Calculations on Hg₄Se₃S (Amm2, orthorhombic) (at 1 GPa) with DFT (r2SCAN) (remark: without LO-TO splitting) yield an ω_max(Γ) of 244 cm^-1.
With LAK, we obtain for AlGaB₂N₄ (R3m, rhombohedral) (remark: doubtful: it includes the strain energy of another functional's geometry) an enthalpy of formation of -0.8 eV atom⁻¹.